Computed values

crystal  symmetry  system  theory  gravimetric capacity when filled with Mg [mAh/g]
Ca2MnO4  I4/mmm  -  derived from the filling of voids (a learned potential's choice of filling)  240
MnAsO4  C2/c  element: Mg  derived from the filling of voids (a learned potential's choice of filling)  130